DFT results

crystal & symmetry & case & theory & result \\
\hline
ordered Ba$_{0.5}$Sr$_{0.5}$O$_2$ & #12 & - & r²SCAN & calculated energy band gap 3.3 eV \\
CBrAs & #160 & -1% (0001) biaxial strain & HSE06+D3 & calculated energy band gap 4.0 eV \\
Ni3Ag2In & C2 & - & r²SCAN & DOS near E$_F$ (about ±0.2 eV) 0.768 states/eV per atom \\
Mn$_3$Co$_4$Pt & #115 & strained +1.5% in shear between [100] and [001] & SevenNet-0 (machine-learned potential) & strain energy per atom 0.533 meV atom⁻¹; shear stress component 0.949 GPa \\